Calculated properties

Pt5Mn (space group P4/mmm, #123) by r2SCAN → d ln M/d ln V 0.64, bulk modulus (K) 235 GPa
AlMnCa2Se5 (space group Cmc2_1, #36) by r2SCAN → cell volume per atom 23.9 Å^3/atom